Calculations on the gas-phase reaction MoCp2 + Si(OH)(CH3)(OSiH3)2 → MoH(OSi(CH3)(OSiH3)2)Cp2 (second reactant: a molecular model of a silanol beside a methyl; surface modeled: a low-k organosilicate) with ωB97X-D3(BJ) yield a Hirshfeld charge of Mo in the first reactant of 0.36 e, a length of the reacting H–O bond in the second reactant of 0.96 angstrom and a Mayer bond order of the reacting H-O bond in the second reactant of 0.93. With ωB97X-D3(BJ), we obtain for the gas-phase reaction MoCp2 + Si(OH)2(OSiH3)2 → MoH(OSi(OH)(OSiH3)2)Cp2 (second reactant: a molecular model of a geminal silanol; surface modeled: silica) a Hirshfeld charge of Mo in the first reactant of 0.36 e, a length of the reacting H–O bond in the second reactant of 0.96 angstrom and a Mayer bond order of the reacting H-O bond in the second reactant of 0.93.